First-principles data

Compound & Symmetry & Case & Functional & Result \\
\hline
copper(III) fluoride (CuF₃) & P6₃22, no. 182 & -2% equibiaxial strain in (101̄0) & BLYP+D3(BJ) & energy difference ΔE with respect to the unstrained lattice 3.459 meV per atom; average of the two in-plane principal stresses (tension taken as positive) -2.528 GPa \\
aluminium monoxide (AlO) & Immm, no. 71 & - & WC & theoretical Eg 1.91 eV \\